Computed values

VTiK$_6$O$_7$ in Pc | PBE+U | largest local spin magnetic moment μ$_{spin}$: 0.940 Bohr magnetons
Cr$_2$TlKF$_6$ in Fm$\bar{3}$m, (001) plane strained biaxially by +1% | AM05 | largest local spin magnetic moment μ$_{spin}$: 3.700 Bohr magnetons | energy relative to the unstrained structure: 1.005 meV/atom | average in-plane normal stress (+ tensile, − compressive): 1.184 GPa
Mo$_2$NiKO$_8$ in P$\bar{3}$m1 | PBE+U | largest local spin magnetic moment μ$_{spin}$: 1.720 Bohr magnetons
LaPrCl6 in P-6 | DFT-r2SCAN | largest local spin magnetic moment μ$_{spin}$: 1.854 Bohr magnetons
NiP$_2$O$_6$ in P$\bar{1}$ | DFT-r2SCAN | largest local spin magnetic moment μ$_{spin}$: 1.676 Bohr magnetons
Ba4MnNbO8 in Cmmm | DFT-r2SCAN | largest local spin magnetic moment μ$_{spin}$: 3.750 Bohr magnetons
MnZnSe2 in P3m1 | DFT-PBEsol | largest local spin magnetic moment μ$_{spin}$: 4.279 Bohr magnetons
Li2Mn3GaO8 in R-3m, at 16 GPa | DFT-HSE06 | largest local spin magnetic moment μ$_{spin}$: 2.589 Bohr magnetons
VLiCl$_4$ in I4$_1$md | revPBE | largest local spin magnetic moment μ$_{spin}$: 1.823 Bohr magnetons
CaFeO2 in Cmmm | DFT-PBE (remark: not the ground state) | largest local spin magnetic moment μ$_{spin}$: 3.467 Bohr magnetons
MnNBr in Cmmm, under an applied pressure of 6 GPa | DFT-HSE06 | largest local spin magnetic moment μ$_{spin}$: 3.259 Bohr magnetons
FeYGe$_2$O$_7$ in C2/m | PBE+U | largest local spin magnetic moment μ$_{spin}$: 4.330 Bohr magnetons